DFT results

At the r²SCAN level, an interstitial C defect in the near-interface region of a SiO2/4H-SiC(11-20) stack (interface 2, 2.5 Å inside the a-SiO2, the +2 charge state binding to 2 O and 1 Si, the -2 state to 2 O and 1 Si) (remark: one site in one model; one charge is only metastable; includes a wider rearrangement of the stack; its rebonding leaves an atom further out short of a bond; the same calculation in HSE06 missed its lab check) shows a -1/-2 trap level above the valence band edge of 4H-SiC of 2.75 eV.